DFT results

r²SCAN gives Co3GeMn in R3m a V/N of 11.8 Å3/atom.

r²SCAN predicts that Ba2ScSbO6 in Fm-3m has a V/N of 13.9 Å3/atom.

r2SCAN+U+rVV10 gives FeO8Ta2Zn2 in C2/c a V/N of 11.2 Å3/atom.

r2SCAN+rVV10 gives HfS2 in P63/mmc a V/N of 22.3 Å3/atom.

r²SCAN gives MgZrCu4 in F-43m a V/N of 14.3 Å3/atom.

r²SCAN predicts that AuCuGe in P6_3/mmc has a V/N of 17.1 Å3/atom.

r²SCAN predicts that CaCuMnSe4Zn in P4/nmm has a V/N of 22.1 Å3/atom.

r²SCAN predicts that CdCs2K4P2Te in R-3m has a V/N of 43.5 Å3/atom.